First-principles data

At the r2SCAN level, SrPt4P6 (R-3) shows an average volume per atom of 17 Å^3/atom.
According to r2SCAN, Hf8N16PrSc7 (C2/m) has an average volume per atom of 12 Å^3/atom.
At the r2SCAN level, CaO16Ta6 (Pm) shows an average volume per atom of 12 Å^3/atom.
At the r²SCAN+rVV10 level, Ga4In10Se21 (P31c) shows an average volume per atom of 27 Å^3/atom.
At the r²SCAN+rVV10 level, Be3HgI6 (R-3) shows an average volume per atom of 35 Å^3/atom.
At the r2SCAN level, YOsIr (Imma) shows an average volume per atom of 18 Å^3/atom.
According to r²SCAN+rVV10, CuS3Sb (R-3) has an average volume per atom of 21 Å^3/atom.
At the LDA level, Br2CaKNaSb2TeY2Zr (P4/nmm) shows an average volume per atom of 27 Å^3/atom.
According to r²SCANh, BCd15Cu8In7MgS32 (P1) has an average volume per atom of 23 Å^3/atom.
According to r²SCAN+rVV10, Bi2Se5Sr2 (P-3m1) has an average volume per atom of 30 Å^3/atom.
According to r2SCAN, UB6O12 (R-3) has an average volume per atom of 15 Å^3/atom.
According to SCAN, Ru15Sb16Sr8 (P-4m2) has an average volume per atom of 23 Å^3/atom.
According to r2SCAN, Al3Ca (P6_3/mmc) has an average volume per atom of 20 Å^3/atom.
According to r2SCAN, CaO5Ti2 (Pnma) has an average volume per atom of 14 Å^3/atom.
At the r2SCAN level, Y5Ni2Sn (I4/mcm) shows an average volume per atom of 25 Å^3/atom.
At the r2SCAN level, Zn4TiMo3O12 (Cm) shows an average volume per atom of 11 Å^3/atom.